Computed values

At the r²SCAN+rVV10 level, tetrakis(dimethylamido)hafnium adsorbed on a full inhibitor layer of benzaldehyde (bound by benzaldehyde → C7H5O* + ½ H2; 2.0 per nm²), less one molecule per cell, on W (110), bare (1.48 nm² cell) shows a shortest distance from the molecule's N to the surface's W of 2.23 Å, a shortest distance from the molecule's Hf to the surface's W of 2.91 Å, a height of the precursor's Hf above the undisturbed layer's top heavy atom of 0.2 Å and a net Bader charge of the adsorbed molecule of -0.27 e.